Task: estimate the DFT-HSE06 result for tetragonal Nb₄CuSn (I422).
Answer: lowest optical phonon at the zone centre (negative if imaginary) 88.23 cm⁻¹

Q: What does DFT-PBEsol give for orthorhombic Ge₃SnS₂Se₂ (Cmmm)?
A: The lowest optical phonon at the zone centre (negative if imaginary) is -132.0 cm⁻¹.

Q: What does DFT-r2SCAN give for cubic Laves phase LaRu₂?
A: The lowest optical phonon at the zone centre (negative if imaginary) is -71.10 cm⁻¹.

Q: What does DFT-PBEsol give for Zn5SSe4 (R3m) (-2.4% biaxial strain in the (11-20) plane)?
A: The lowest optical phonon at the zone centre (negative if imaginary) is 36.56 cm⁻¹.

Q: What does PET-MAD-S 1.6 (machine-learned potential) give for rhombohedral Ga₂B₅N₆P (R3m)?
A: The lowest optical phonon at the zone centre (negative if imaginary) is 87.72 cm⁻¹.

Q: What does DFT-r2SCAN give for orthorhombic Ti₃NiPd₂Ge₃ (Amm2) (+3% uniaxial deformation along [100])?
A: The lowest optical phonon at the zone centre (negative if imaginary) is 82.86 cm⁻¹.

Task: estimate the DFT-PBEsol result for trigonal Nb₂W₃C₂N₃ (P3m1).
Answer: lowest optical phonon at the zone centre (negative if imaginary) 90.68 cm⁻¹, resistivity from phonons at 300 K (in the basal plane) 25.94 μΩ cm, resistivity from phonons at 300 K (along c) 42.73 μΩ cm, electron-phonon coupling constant λ 0.331 and electrons' mean free path at 300 K 9.900 nm

Q: What does DFT-r2SCAN give for Ca3Sn2PbTe6 (C2/m)?
A: The lowest optical phonon at the zone centre (negative if imaginary) is -35.14 cm⁻¹.

Q: What does DFT (LDA) give for hexagonal CsAcSe₂ (P6₃/mmc) (in the unit cell of CsAcS₂)?
A: The lowest optical phonon at the zone centre (negative if imaginary) is 36.34 cm⁻¹, the mean electronic relative permittivity is 5.634, the long-wavelength refractive index (mean over directions) is 2.374 and the birefringence (extraordinary less ordinary index) is -0.141.

Task: estimate the PET-OMat-S (machine-learned potential) result for orthorhombic CoNiGeSi (Pmn2₁).
Answer: lowest optical phonon at the zone centre (negative if imaginary) 125.0 cm⁻¹

Task: estimate the DFT-r2SCAN result for trigonal CsRbCd₂P₂ (P-3m1).
Answer: lowest optical phonon at the zone centre (negative if imaginary) 44.94 cm⁻¹, mean lattice thermal conductivity at 300 K 1.744 W/(m K), lattice thermal conductivity across the c axis at 300 K 2.224 W/(m K), lattice thermal conductivity along the c axis at 300 K 0.786 W/(m K) and mean lattice thermal conductivity at 300 K with a single isotope of each element 1.763 W/(m K)

Task: estimate the PET-MAD-S 1.6 (machine-learned potential) result for rhombohedral Cd₄SSeTe₂ (R3m) ((0001) in-plane biaxial strain of +1%).
Answer: lowest optical phonon at the zone centre (negative if imaginary) 20.05 cm⁻¹